Calculated properties

Task: estimate the MS0 result for a (11-20)-oriented NaLi2LaP2 surface (space group P-3m1, No. 164) (8.6 Å thick film) (remark: doubtful: it includes the strain energy of another functional's geometry).
Answer: surface energy 0.87 J/m²

Q: What does HSEsol give for a (001)-oriented Sr2SnS3 surface (space group C2/c, No. 15) (11.9 Å thick film) (remark: doubtful: it includes the strain energy of another functional's geometry)?
A: The surface energy is 0.45 J/m².

Q: What does PET-MAD-S 1.6 (machine-learned potential) give for a (110)-oriented Sc5Ru4Au surface (space group P4/mmm, No. 123) (6.8 Å thick film)?
A: The surface energy is 2.05 J/m².

Q: What does rigid-ion Morse (force field) give for the (110) surface of Ca2ZnO3 (space group Cmc21) (11.2 Å film) (remark: doubtful: the cells may differ in a second way, such as a distortion that only some of them made, so their differences needn't come from the stated change)?
A: The surface energy is 1.05 J/m².

Task: estimate the DFT-HSE06 result for a (11-20)-oriented MnFe3Ni surface (space group R3m, No. 160) (4.8 Å thick film) (remark: doubtful: it includes the strain energy of another functional's geometry).
Answer: surface energy 0.88 J/m²

Task: estimate the DFT-PBEsol result for a (11-20)-oriented Ca2Ni3CuSi2 surface (space group P3m1, No. 156) (7.9 Å thick film).
Answer: surface energy 1.56 J/m²

Task: estimate the DFT-r2SCAN result for the (11-20) surface of Ba2RhNi2 (space group R-3m) (8.5 Å film).
Answer: surface energy 0.80 J/m²

Task: estimate the r2SCAN+D3(BJ)+SOC result for the (110) surface of Au5In (space group P2/m) (11.4 Å film) (remark: doubtful: it includes the strain energy of another functional's geometry).
Answer: surface energy 1.08 J/m²

Q: What does HISS give for a (11-20)-oriented SrSn2Te3 surface (space group P-3m1, No. 164) (6.8 Å thick film) (remark: doubtful: it includes the strain energy of another functional's geometry)?
A: The surface energy is 0.49 J/m².

Task: estimate the DFT-PBEsol result for a (100)-oriented Nb3Al8 surface (space group C2/m, No. 12) (13.8 Å thick film).
Answer: surface energy 2.03 J/m²

Q: What does DFT-r2SCAN give for a (001)-oriented vanadium tetraphosphide surface (space group C2/m, No. 12) (4.9 Å thick film)?
A: The surface energy is 1.62 J/m².

Q: What does DFT-r2SCAN give for a (10-10)-oriented Ca2Mg3Ir surface (space group P63/mmc, No. 194) (5.1 Å thick film)?
A: The surface energy is 0.73 J/m².

Task: estimate the r2SCAN+rVV10 result for a (100)-oriented AgCd2AlO4 surface (space group I-42m, No. 121) (10.1 Å thick film).
Answer: surface energy 1.48 J/m²

Q: What does SOGGA give for a (110)-oriented Sc5ZrAu4 surface (space group P4/mmm, No. 123) (9.4 Å thick film) (remark: doubtful: it includes the strain energy of another functional's geometry)?
A: The surface energy is 1.35 J/m².

Task: estimate the DFT-PBEsol result for the (110) surface of Fr5HF4 (space group I4/m) (13.7 Å film).
Answer: surface energy 0.18 J/m²

Q: What does DFT-r2SCAN give for a (100)-oriented La2Ir2Ni surface (space group Immm, No. 71) (8.5 Å thick film)?
A: The surface energy is 1.30 J/m².